First-principles data

compound & symmetry & case & method & remark & complex binding energy (energy cost of separating the pair) for EF at the CBM [eV] \\
\hline
orthorhombic HfO2 & Pca21, no. 29 & Ti atom occupying a Hf lattice site paired with a Mg atom occupying a Hf lattice site & HSE06 & Mg_Hf–Ti_Hf(-4) may not be converged & -0.58 \\